Simulation summary

triclinic CuAs₂O₆ (P-1, no. 2), -0.8% uniaxial strain parallel to [010]
functional: HSE06+D3
computed bandgap: 3.9 eV

cubic barium ferroniobate (Fm-3m, no. 225)
functional: HSE06
remark: not the ground state
computed bandgap: 2.7 eV

hexagonal Sc₂S (P6₃mc, no. 186), under an applied pressure of 3 GPa
functional: PBEsol
computed bandgap: 0.0 eV

orthorhombic Hf₂WNi₄Ge₄ (Immm, no. 71)
functional: HISS
computed bandgap: 0.0 eV

triclinic SbPbF₇ (P-1, no. 2)
functional: HSE06
computed bandgap: 5.5 eV

cubic Cu₆SnMoS₈ (F-43m, no. 216), under an applied pressure of 8 GPa
functional: HSE06
computed bandgap: 1.6 eV

Rh4NiCu (P3m1), -2.4% uniaxial strain along [0001]
functional: r2SCAN
computed bandgap: 0.0 eV

tetragonal Cs₂RbVOF₅ (I4mm, no. 107)
functional: HSE06
computed bandgap: 4.1 eV